First-principles data

tetragonal BeHgGe₂As₄ in I4̄ | hybrid DFT (HSE06) | calculated minimum direct band gap 0.82 eV | calculated Eg (with SOC) 0.68 eV
orthorhombic Cu₂CdSnTe₂S₂ in Fmm2 | hybrid DFT (HSE06) | calculated minimum direct band gap 0.56 eV | calculated Eg (with SOC) 0.49 eV
orthorhombic GeTeCl₂ in Pnna | hybrid DFT (HSE06) | calculated minimum direct band gap 1.88 eV
orthorhombic disodium metasilicate in Cmc2₁ | HSE06+D3 | calculated minimum direct band gap 6.25 eV | ρ 2.74 g/cm³ | energy relative to the most stable decomposition products -49 meV per atom; vs experiment: density = 2.61 g/cm³ (orthorhombic, 293 K)